DFT results

Within AM05, In$_3$GaAl$_2$Sb$_6$ (space group Cm) (remark: doubtful: it includes the strain energy of another functional's geometry) is found to have a ΔE$_{mix}$ vs. Cm Ga$_2$AlSb$_3$ and Cm In$_2$AlSb$_3$ of -0.023 meV/atom.